Formula	System	Functional	Remark	Result
otherwise H-covered Si(111)	reaction Si3H8(g) → SiH(SiH3)2* + H* (dissociative adsorption) at two neighbouring top atoms (bare Si and bare Si), 1.15 nm² cell	transition-state theory on HSE06-D3(BJ)//r2SCAN+rVV10	r2SCAN+rVV10 missed its lab check on barriers; a lower path may exist	log10 of the gas-surface reaction rate in s⁻¹ per free site at a reactant gas pressure of 1 Torr and 400 °C 4.5; log10 of the gas-surface reaction rate in s⁻¹ per free site at a reactant gas pressure of 1 Torr and 600 °C 3.8; log10 of the gas-surface reaction rate in s⁻¹ per free site at a reactant gas pressure of 1 Torr and 800 °C 3.4; log10 of the gas-surface reaction rate in s⁻¹ per free site at a reactant gas pressure of 1 Torr and 1000 °C 3.2; log10[k(400 °C)/s⁻¹], starting from the adsorbed state 11.8; log10[k(600 °C)/s⁻¹], starting from the adsorbed state 12.0
hydroxylated (0001) surface of α-quartz SiO2 with 9.7 geminal Si-OH groups per nm²	etch step (*O)SiF3 + H(g) → *O• + SiHF3(g) (H• breaking the last Si-O back bond, from the Si side; once the site has reacted with 1 HF), lateral cell size: 1.44 nm²	transition-state theory on HSE06-D3(BJ)//r2SCAN+rVV10 with a CCSD(T) cluster correction	this method missed its lab check on barriers; a lower path may exist; semilocal DFT tends to lower or remove radicals' barriers; the products lie above the transition state	log₁₀[r(1 Torr, 25 °C)/s⁻¹] for reaction from the gas phase (r per free site) -31.7; log₁₀[r(1 Torr, 250 °C)/s⁻¹] for reaction from the gas phase (r per free site) -15.9; log₁₀[r(1 Torr, 600 °C)/s⁻¹] for reaction from the gas phase (r per free site) -7.6